First-principles data

When an isolated neutral N–La atom pair (most stable electronic state found, E = 0 for the dissociated atoms) is calculated with scalar-relativistic MP2 (remark: not checked against measurements), the interaction energy (0.2 Å apart) is 7228.0 eV, the interaction energy (0.25 Å apart) is 4444.3 eV, the interaction energy (0.3 Å apart) is 2929.2 eV, the interaction energy (0.35 Å apart) is 2038.6 eV, the interaction energy (0.4 Å apart) is 1460.3 eV and the interaction energy (0.45 Å apart) is 1059.5 eV.
When the gas-phase reaction Al(OiPr)3 → Al(OH)(OiPr)2 + propene is calculated with transition-state theory on ωB97M(2)//PBE0-D3(BJ) (remark: not checked against measurements), the log10 of the high-pressure rate constant in s⁻¹ (200 °C) is -14.6, the log10 of the high-pressure rate constant in s⁻¹ (300 °C) is -9.5 and the log10 of the high-pressure rate constant in s⁻¹ (400 °C) is -5.9.
We ran LAK on r2SCAN geometries on an H atom (of a hydroxyl; nearest O at 0.993 and 1.74 Å; its O has In at 2.27 Å (which has 4 O), In at 2.32 Å (5 O), In at 2.34 Å (5 O)) at interstitial H (charge -1; as a hydroxyl; nearest metals In at 2.6 Å, In at 2.7 Å, In at 2.8 Å, In at 2.8 Å and In at 3.1 Å) in a-In₂O₃ (remark: such values missed their lab check, which had only other elements; a learned potential made the glass; it may ionize in a larger cell; metals trap two of the electrons, and in HSE06 such forms are almost never as stable as charge +1; includes a lasting rearrangement of the glass) and found that its quadrupole coupling C_Q of ²H is 0.210 MHz and its field-gradient asymmetry η is 0.04.
We ran transition-state theory on r2SCAN+rVV10 on the reaction P=O + NH3 → P(NH2)-OH of one molecule with one P=O bond in borophosphosilicate glass (BPSG) with 3 B and 2 P atoms per 14 Si atoms (Si₂₈B₆P₄O₇₅ cell) (at one 1.45 Å bond picked for a low transition state, with the attacked P bonded to O at 1.45, O at 1.56, O at 1.57 and O at 1.58 Å, and the double bond's O to P at 1.45 Å, the 2nd of 2 such) (remark: not checked against measurements; the glass is a bond-switching model; may be several orders of magnitude too high; no tunnelling or back reaction) and found that its log10 of the rate constant in s⁻¹ (once the molecule is beside the bond, 25 °C) is -11.2 and its log10 of the rate per bond in s⁻¹ (in equilibrium with the gas at 1 bar, 25 °C) is -11.4.
When the bcc Mo(110) / about 7 Å of melt-quenched MoO2 / bcc Mo(110) junction (the lowest in energy of 3 small samples, listed from the bottom up, close-packed rows parallel) is calculated with r2SCAN (remark: this method missed its lab check; a learned potential made the glass; the film has reacted with the leads), the rigid work of separation (at the weakest rigid cut) is 2.06 J/m², the relaxed work of separation (at the weakest rigid cut) is 1.08 J/m², the rigid work of separation (between the lower Mo and the MoO2) is 5.60 J/m² and the rigid work of separation (between the MoO2 and the upper Mo) is 6.31 J/m².
We ran HSE06 on technetium on a lattice site in silicon (charge 0, spin 1/2, about D2d symmetry, nucleus: Si with 4 Si at 2.35 to 2.36 Å, 3.86 Å from the atom with the most spin, mean of 4 alike) and found that its net spin on the atom (in its Voronoi cell) is 0.018 electrons, its net s spin on the atom (in its PAW sphere) is 0.003 electrons and its net p spin on the atom (in its PAW sphere) is 0.008 electrons.
We ran transition-state theory on optB88-vdW//r2SCAN+rVV10 on tricarbonyl(1,3-cyclohexadiene)ruthenium adsorbed on clean copper (111) surface (in-plane cell area 0.88 nm², pressure of the gas 10 Pa) (remark: not checked against measurements; a lower, reacted state exists) and found that its log10 of the equilibrium fractional coverage by the intact molecule, ignoring reactions (250 °C) is -8.4.
We ran BEEF-vdW on rev-vdW-DF2 geometries on an ordered monolayer of the alcohol C8H18O (R-OH → RO* + H*, R = octyl, H* on a surface anion) on bare m-HfO₂(1̄11) surface (4.58 molecules/nm², 2 per cell) (remark: not checked against measurements; protons moved, so the layer isn't quite the equation's product) and found that its reaction energy per molecule (from the uncoated surface and the gas, negative if favourable) is -1.37 eV.
When the gas-phase reaction MoH2Cp2 + Si(OH)(NH2)3 → MoH(OSi(NH2)3)Cp2 + H2 (second reactant: a molecular model of a silanol on nitride; surface modeled: silicon nitride) is calculated with ωB97X-D3(BJ), the activation entropy at 298 K and 1 bar (from separated reactants, singlet path) is -177.9 J/(mol K) and the zero-point contribution to the activation enthalpy (from separated reactants, singlet path) is -9.2 kJ/mol.
We ran r2SCAN+rVV10 on polar orthorhombic (Pca21) ZrO2 with La on 6.25% of the cation sites, Ge on 3.12% of the cation sites and compensating vacancies on 1.56% of the O sites (stress-free, one quasi-random Zr29La2GeO63 cell, uniform polarization reversal with oxygen crossing the cation planes, through Pbcm) and found that its volume per cation site (at the transition state) is 33.82 Å³ and its calculated band gap (at the transition state) is 3.82 eV.
When an O atom (bonded to 1 In and 3 Zn; 3.64 Å from the defect) at interstitial H (charge +1; as a hydroxyl; nearest metals Zn at 2.6 Å, Zn at 2.6 Å, In at 2.6 Å, Zn at 2.8 Å and Zn at 2.8 Å) in amorphous InGaZnO_x (In/Ga/Zn molar ratio 5/1/6) is calculated with r2SCAN (remark: such values missed their lab check; a learned potential made the glass; includes a lasting rearrangement of the glass), the quadrupole coupling C_Q of ¹⁷O is -2.45 MHz and the field-gradient asymmetry η is 0.33.
We ran r2SCAN with HSE06 band edges + a hydrogenic model with r2SCAN's band mass on a boron substitutional on zinc in rhombohedral indium gallium zinc oxide in R3m (remark: the host's gap may be too narrow; this method missed its lab check) and found that its transition level above valence band (+1/0) is 3.00 eV and its transition level below conduction band (+1/0) is 0.03 eV.
When the [001] symmetric tilt GB Σ13(510) of bcc-Mo is calculated with r2SCAN, the radius of the largest interstitial hole, to the nearest nucleus is 2.31 Å.
When a scandium substitutional on silicon in orthorhombic disilicon dinitride oxide in Cmc2₁ is calculated with HSE06 (remark: a lower state may be missing; a further charge may be stable; not checked against measurements), the highest stable charge is 1 e and the lowest stable charge is -3 e.
When the gas-phase dissociative ionization e⁻ + CH2FCH=CH2 → C2H3⁺ + CH2F + 2 e⁻ (parent molecule: 3-fluoropropene) is calculated with CCSD(T)//ωB97X-D3(BJ), the thermochemical threshold energy at 0 K is 12.94 eV.
When a gain peak (mostly the bend of NH bonded to two Si; the higher in wavenumber of 2 such) in the infrared difference spectrum (after less before, reacting groups only, field normal to the surface, 20 cm-1 line width) of the step N-H* + Si(nPr)Cl3 → N-Si(nPr)Cl2* + HCl on β-Si3N4(0001) with 6.0 NH2 and 6.0 NH per nm² (1.5 nm² cell) is calculated with r2SCAN+rVV10 (remark: not checked against measurements; the product may have lower forms), the infrared intensity gained (per cell, as that of one line of the same height) is 90 km/mol.